Computed values

formula	symmetry	system	theory	remark	⁶⁷Zn electric quadrupole coupling e²qQ/h [MHz]	Voronoi spin population of the atom [electrons]
wurtzite ZnO	P6₃mc, #186	oxygen divacancy (V_O–V_O), charge +1, spin 1/2, about C1 symmetry, nucleus: Zn with 3 O at 1.95 to 1.97 Å, 5.58 Å from the atom with the most spin	PBEsol on HSE06 geometries	this charge is never the stable one	24.1	0.033
Ga1 In1 O4 Zn1	P2/m, #10	interstitial nitrogen, Ga and Zn ordered in rows, charge +2, spin 1/2, about Cs symmetry, nucleus: Zn with 3 O at 1.94 to 1.96 Å, 2.99 Å from the atom with the most spin, mean of 2 alike	DD-PBE0 on HSE06 geometries	-	36.4	0.004